DFT results

formula, space group, case, functional, remark, surface energy [J/m^2]
(221) Ir1 Li1 Si1 Zr1 surface, No. 216, -, PBEsol, may be polar, 2.09
Gd4Si2O7S3, I41/amd, (101) surface, r2SCAN, -, 0.95
Ba9Pd6O2, P-62m, (20-23) surface, r2SCAN, -, 0.38
LiMg2InTe4, I-4, (102) surface, r2SCAN+rVV10, -, 0.46
Co2HfGa, Fm-3m, (111) surface, r2SCAN, -, 2.56
(0001) In1 S2 Y1 surface, No. 194, -, r2SCAN+rVV10, may be polar, 0.75
(02-21) Fe3 Pd1 Zr2 surface, No. 166, -, r2SCAN, -, 2.08
(110) Hf1 In1 Pt2 surface, No. 225, -, PBEsol, -, 1.38
(211) Mg2 P4 Si1 Sn1 surface, No. 82, -, r2SCAN+rVV10, -, 1.07
(010) Hg2 In1 K1 S4 surface, No. 23, -, r2SCAN, -, 0.16
(101) chalcopyrite InGaSb2 surface, -, -, r2SCAN, -, 0.61
(001) O5 Rb1 Ti2 Tl1 surface, No. 12, -, r2SCAN, -, 0.14
(001) Ni5 Sb5 Ti4 surface, No. 82, no spin, r2SCAN, -, 1.63
Ag2MoO4, Fddd, (111) surface, r2SCAN, perhaps lowered by a distortion, 0.33
(130) Mn1 Ni1 Sn1 surface, No. 63, -, r2SCAN, -, 1.22
(001) Ag2 Al2 Au1 Ga4 Li3 O12 surface, No. 63, -, r2SCAN, -, 1.14
(11-2) F15 H12 In2 N3 Zn5 surface, No. 5, -, r2SCAN, -, 0.40
(31-42) Cd12 H1 Li1 Te15 Zn3 surface, No. 160, -, r2SCAN, perhaps lowered by a distortion, 0.35
(110) N3 O2 P1 Sr1 Y2 surface, No. 42, -, r2SCAN, -, 1.68
KInH4, Pnma, (210) surface, r2SCAN, -, 0.13
(10-13) Na1 Rb2 surface, No. 194, -, r2SCAN+rVV10, -, 0.12
(10-11) Cu8 Mg1 Sc3 surface, No. 156, -, r2SCAN, -, 1.58
(310) Ge2 In1 La2 surface, No. 127, -, r2SCAN, -, 0.86
PtGe3O8, P-421m, (110) surface, r2SCAN, -, 1.27
(120) As7 In8 N1 S32 surface, No. 81, -, r2SCAN+rVV10, -, 0.38
SrFe2As2 (Sr-122), No. 139, (107) facet, r2SCAN, -, 0.90
(001) Gd1 N4 P1 Si1 surface, No. 82, -, r2SCAN, -, 1.85
Mo3In, Pm-3n, (111) surface, r2SCAN, -, 2.59
VNiB3, Cmcm, "(170) surface, no spin", PBEsol, -, 2.41
(110) Hg1 K2 O2 surface, No. 139, -, r2SCAN+D4, -, 0.28
ScGe2 (scandium digermanide), No. 63, (130) facet, r2SCAN, -, 1.07
KSr2NF2, P-3m1, (01-12) surface, r2SCAN, -, 0.44